{"formula": "NdSc7Hf8N16", "sg": "R-3m", "case": "compare: mixture", "xc": "RPBE against the same mixture relaxed again", "E_RPBE(compound) − E_RPBE(competing-phase mixture) [meV per atom]": 27}
{"formula": "Ti5Ta3N8", "sg": "Im-3m", "case": "compare: mixture", "xc": "RPBE against the same mixture relaxed again", "E_RPBE(compound) − E_RPBE(competing-phase mixture) [meV per atom]": 94}
{"formula": "ordered MoGe0.75Si1.25", "sg": "#129", "case": "compare: mixture", "xc": "RPBE against the same mixture relaxed again", "E_RPBE(compound) − E_RPBE(competing-phase mixture) [meV per atom]": 25}
{"formula": "CaPtSiO5", "sg": "#2", "case": "compare: mixture", "xc": "RPBE against the same mixture relaxed again", "E_RPBE(compound) − E_RPBE(competing-phase mixture) [meV per atom]": 62}
{"formula": "Ba2La5As4S3", "sg": "#139", "case": "compare: mixture", "xc": "RPBE against the same mixture relaxed again", "E_RPBE(compound) − E_RPBE(competing-phase mixture) [meV per atom]": 39}
{"formula": "Sc16Ge11Te", "sg": "#81", "case": "compare: mixture", "xc": "RPBE against the same mixture relaxed again", "E_RPBE(compound) − E_RPBE(competing-phase mixture) [meV per atom]": 28}
{"formula": "thallium zirconium sulfide TlZr2S4", "sg": "#11", "case": "compare: mixture", "xc": "RPBE against the same mixture relaxed again", "E_RPBE(compound) − E_RPBE(competing-phase mixture) [meV per atom]": -19}
{"formula": "Ti-Ta-Mo-Ru compound Ti2TaMo3Ru", "sg": "#62", "case": "compare: mixture", "xc": "RPBE against the same mixture relaxed again", "E_RPBE(compound) − E_RPBE(competing-phase mixture) [meV per atom]": 43}